At the TPSS level, tetragonal Bi₂O₈SbV in I-4 (remark: doubtful: it includes the strain energy of another functional's geometry) shows an energy of mixing from BiVO4 and BiSbO4 in the I41/a structure of 13.97 meV/atom.